DFT results

Task: estimate the PET-MAD-S 1.6 (machine-learned potential) result for the (10-10) surface plane of Pd6Sn2Si [P-62m] (12.0-Å-thick slab).
Answer: surface energy per unit area 1.29 J/m2

Q: What does MACE-MPA-0 (machine-learned potential) give for the (100) surface of Fe4Pt4Ni [I4/mmm] (8.1 Å film)?
A: The surface energy per unit area is 2.18 J/m2.